DFT results

When O$_\text{i}^{×}$ in Zn$_3$CdMg$_3$O$_7$ (Cm) (simulation box of 28 atoms) is calculated with DFT-r2SCAN, the calculated widest band gap in the vicinity of the Fermi level is 1.909 eV and the calculated electronic gap between occupied and empty levels is 1.909 eV. We ran DFT-PBEsol on V$_\text{Ni}^{×}$ (8-fold site) in AuNi$_4$La (P$\bar{6}$m2) (simulation box of 36 atoms) and found that its electronic DOS in a window of about ±0.4 eV centered on the Fermi energy is 1.048 states/eV per atom, its spin polarisation of the electronic states near the Fermi level is -20.66 % and its maximum atom-resolved spin moment is 0.273 μ_B. When the (001) surface of Al$_2$Cr (I4$_1$/amd) (d$_{slab}$ = 5.8 Å) is calculated with DFT-PBEsol, the magnetization M is 0.8 μB per atom. We ran DFT-PBEsol on V$_\text{O}^{×}$ (site 1 of 5) in CrPO$_5$ (Cc) (simulation box of 28 atoms) and found that its total spin magnetic moment of the cell is 6 μ_B and its maximum atom-resolved spin moment is 1.922 μ_B. When a nanosheet of Al$_6$Te$_5$Se is calculated with HSE06@PBE (remark: doubtful), the ionization potential is 5.4 eV. We ran DFT-HSE06 on a (010)-oriented slab of SnCu$_2$S$_3$ (thickness ≈ 11 Å, indices referred to the ordered cell, Te substituted for the outermost S) (remark: doubtful) and found that its calculated band gap is 0.4 eV. We ran DFT-HSE06 on K substituting for Rb in vacancy-ordered double perovskite Rb2PtCl6 (Fm-3m) (1 in 8) and found that its calculated widest band gap in the vicinity of the Fermi level is 3.256 eV and its calculated electronic gap between occupied and empty levels is 3.256 eV. When V$_\text{W}^{×}$ (14-fold site) in CrMoW (P3m1) (supercell size: 36 atoms, reference: pure elements) is calculated with DFT (LDA) (remark: doubtful: it includes the strain energy of another functional's geometry), the E$_f$ is 3.9 eV. When a neutral K-on-Rb antisite in RbKMg2Bi2 (P4mm) (24-atom cell, from the pure elements) is calculated with DFT (LDA) (remark: doubtful: it includes the strain energy of another functional's geometry), the E$_f$ is 0.1 eV. We ran DFT-PBEsol on Hf$_\text{W}^{×}$ (site 1 of 2) in ordered Hf$_{0.5}$Ti$_{0.5}$WO$_4$ (Imm2) (simulation box of 36 atoms) and found that its electronic DOS in a window of about ±0.4 eV centered on the Fermi energy is 0.330 states/eV per atom. When Sn$_3$ZrS$_8$ (P$\bar{3}$m1) is calculated with rev-vdW-DF2, the calculated widest band gap in the vicinity of the Fermi level is 0.914 eV and the calculated electronic gap between occupied and empty levels is 0.914 eV. When Cs7NaTe8 (Cm) is calculated with evGW0@PBEsol, the calculated band gap is 2.3 eV. When vanadium substituting for Ga in hexagonal GaMn$_3$ (1 of 6 replaced) is calculated with DFT-PBEsol (remark: not the ground state; doubtful), the ΔE$_{sub}$ is 0.0 eV. We ran DFT-r2SCAN on Al2InGa3As2Sb4 (C2) and found that its In–neighbour distance averaged over the 6 closest atoms is 2.983 Å and its Al–neighbour distance averaged over the 6 closest atoms is 2.874 Å. We ran PBEsol+DMFT on VMg$_2$I$_6$ (C2/m) and found that its largest lasting magnetic moment of any d shell in the paramagnetic regime is 3.020 μ_B and its highest instantaneous on-site magnetic moment of the d electrons is 3.109 μ_B. When Sr2TiRuO6 (Fm-3m) is calculated with AM05, the electronic DOS in a window of about ±0.4 eV centered on the Fermi energy is 0.347 states/eV per atom, the spin polarisation of the electronic states near the Fermi level is -20.05 % and the maximum atom-resolved spin moment is 1.181 μ_B. When Li substituting for Sn in hexagonal Mn3Sn (P63/mmc) (1 in 6) is calculated with DFT-PBEsol, the ΔE$_{sub}$ is 1.9 eV. When Br$_\text{S}$ (next to 1 Zn) in In$_2$Zn$_2$S$_5$ (R3m) (1 of 20 replaced) is calculated with DFT (LDA) (remark: doubtful: it includes the strain energy of another functional's geometry), the ΔE$_{sub}$ is 0.3 eV. When the (010) surface of monoclinic BiBa$_2$SbO$_6$ (d$_{slab}$ = 12.0 Å) is calculated with HISS, the E$_{vac}$ − E$_{CBM}$ is 2.9 eV. When the (010) surface of ordered MgPbSe$_{1.5}$Te$_{0.5}$ (P1) (d$_{slab}$ = 10.4 Å) is calculated with DFT-PBEsol (remark: doubtful: the cell's symmetry or starting geometry may have kept it from a lower structure), the E$_{vac}$ − E$_{CBM}$ is 3.9 eV. When the (100) surface of Al$_3$As$_2$Sb (Pmn2$_1$) (d$_{slab}$ = 12.4 Å) is calculated with rVV10, the E$_{vac}$ − E$_{CBM}$ is 4.3 eV. We ran BEEF-vdW on the (001) surface of Pt$_6$MnTi$_5$ (Immm) (d$_{slab}$ = 17.6 Å) and found that its magnetization M is 0.2 μB per atom. We ran DFT-HSE06 on the (100) surface of CoFeCaC$_2$ (I$\bar{4}$m2) (d$_{slab}$ = 5.1 Å) (remark: doubtful) and found that its WF is 4.1 eV. We ran PET-MAD-S 1.6 (machine-learned potential) on Ru$_2$V$_5$ (C2/m) and found that its enthalpy of formation is -0.3 eV/atom. When Ge$_\text{Si}$ in pyrite-type SiN$_2$ (1 of 8 replaced) is calculated with DFT-HSE06, the ΔE$_{sub}$ is 2.7 eV. We ran DFT-PBEsol on a neutral Au interstitial in Au3Ag7In2 (P3m1) (48-atom cell) and found that its electronic DOS in a window of about ±0.4 eV centered on the Fermi energy is 0.298 states/eV per atom. When F$_\text{i}^{×}$ in CrSrF$_5$ (C2/c) (simulation box of 28 atoms) is calculated with DFT-r2SCAN, the greatest distance moved by any host atom is 1.118 Å. We ran HISS on Ga5SbAs2Se3 (Pmm2) and found that its S-wave velocity of the polycrystalline material is 2.408 km s⁻¹ and its θ$_D$ from elastic constants is 272.8 K. We ran DFT-HSE06 on N$_\text{i}^{×}$ in SnCu$_3$Pt$_4$ (I4/mmm) (supercell size: 32 atoms, reference: pure elements) (remark: doubtful: it includes the strain energy of another functional's geometry) and found that its E$_f$ is 3.8 eV. When MoTa$_2$N$_3$ (P$\bar{6}$2m) is calculated with PET-OMAD-S (machine-learned potential), the stiffness matrix element C44 is 174.7 GPa, the Poisson's ratio (Voigt–Reuss–Hill average) is 0.278, the polycrystalline longitudinal sound velocity is 6.512 km s⁻¹, the S-wave velocity of the polycrystalline material is 3.612 km s⁻¹ and the θ$_D$ from elastic constants is 538.3 K. When the (11$\bar{2}$0) surface of AgKF$_6$ (R$\bar{3}$m) (d$_{slab}$ = 7.7 Å) is calculated with GW (G₀W₀@r2SCAN), the calculated band gap is 6.3 eV. When a (0001)-oriented slab of Co$_2$Ir$_2$Ru (thickness ≈ 10 Å, indices referred to the ordered cell, Rh substituted for the outermost Ir) is calculated with optB86b-vdW, the magnetization M is 0.8 μB per atom.